- ordered Hf0.5Zr0.5O2 in P2_1/c, copper at an interstitial site (Cu_i): r2SCAN relaxation volume of one Cu interstitial 8.6 Å^3, net spin moment change of the simulation cell after inserting one copper atom 0.00 Bohr magnetons
- Cd7ZnTe8 in F-43m, interstitial Cu: r²SCAN+rVV10 relaxation volume of one Cu interstitial 14.2 Å^3, net spin moment change of the simulation cell after inserting one copper atom 0.00 Bohr magnetons
- ordered Mg0.25Cd0.75Te in P-43m, copper at an interstitial site (Cu_i): r2SCAN relaxation volume of one Cu interstitial 20.2 Å^3, net spin moment change of the simulation cell after inserting one copper atom 0.00 Bohr magnetons